Simulation summary

Task: estimate the HSE06 hybrid DFT result for Nb8Re (I4/mmm) (at p = 12 GPa).
Answer: density of states N(E) averaged over approximately EF ± 0.2 eV 0.882 states/eV per atom

Task: estimate the WC result for Ti2Co3Al (R-3m).
Answer: density of states N(E) averaged over approximately EF ± 0.2 eV 0.930 states/eV per atom

Q: What does DFT (PBEsol) give for La3ScBiSb3 (Amm2)?
A: The density of states N(E) averaged over approximately EF ± 0.2 eV is 0.166 states/eV per atom.

Task: estimate the MVS result for Ag2AuNi (P4/mmm) (at p = 6 GPa) (remark: doubtful: the average over energy may be far from the value at the Fermi level itself, and can even change the other way).
Answer: density of states N(E) averaged over approximately EF ± 0.2 eV 0.556 states/eV per atom

Task: estimate the HSE06 hybrid DFT result for HfPt2P2 (P-3m1).
Answer: density of states N(E) averaged over approximately EF ± 0.2 eV 0.342 states/eV per atom

Task: estimate the MVS result for Mo3Ti4 (Cm) (at p = 15 GPa).
Answer: density of states N(E) averaged over approximately EF ± 0.2 eV 1.000 states/eV per atom

Q: What does optB86b-vdW give for CuMnTi4 (P4/mmm)?
A: The density of states N(E) averaged over approximately EF ± 0.2 eV is 1.288 states/eV per atom.

Task: estimate the HSE06 hybrid DFT result for GePd (F-43m).
Answer: density of states N(E) averaged over approximately EF ± 0.2 eV 0.398 states/eV per atom, mean carrier speed at the Fermi energy 10.86 10⁵ m/s and E − E(Pnma) 559.1 meV per atom

Q: What does LDA+U give for In2NaNi2 (C2/m) (lattice parameters set to SrNi2In2 values)?
A: The density of states N(E) averaged over approximately EF ± 0.2 eV is 0.587 states/eV per atom.

Task: estimate the r²SCAN+D3(BJ) result for Cu2S3Se3V2 (Pm) (under uniaxial strain of -1.5% in the [001] direction).
Answer: density of states N(E) averaged over approximately EF ± 0.2 eV 0.532 states/eV per atom, strain energy per atom 1.121 meV per atom and tension-positive uniaxial stress -1.401 GPa

Task: estimate the OFR2 result for Co2NiPtSi2 (P-4m2).
Answer: density of states N(E) averaged over approximately EF ± 0.2 eV 0.568 states/eV per atom

Q: What does r²SCAN-L give for Fe2Pd3PtRe4 (P4mm)?
A: The density of states N(E) averaged over approximately EF ± 0.2 eV is 0.915 states/eV per atom, the spin polarization near the Fermi level is 7.03 % and the highest spin moment of any atom is 2.035 μ_B.